{"formula": "Ge", "case": "B_Ge-F_i pair, at the measured lattice, charge 0, atom: Ge with 1 F at 1.97 Å and 3 Ge at 2.42 to 2.43 Å, 2.0 Å from the defect", "xc": "DFT (r2SCAN)", "ground-state partial charge on germanium from Bader analysis [e]": 0.36, "Δq_Bader(Ge) relative to the pristine bulk [e]": 0.36}